| Formula | Case | Method | Remark | Nuclear quadrupole interaction constant C_Q(¹¹⁵In) [MHz] |
|---|---|---|---|---|
| amorphous InGaZnO4 quenched at 3 K/ps | In atom (bonded to 5 O at 2.10 to 2.35 Å), melt-quench model no. 7, without defects | r2SCAN with semicore states | such values missed their lab check, which had only other elements; a learned potential made the glass; the sign means little, as η is near 1 | 167 |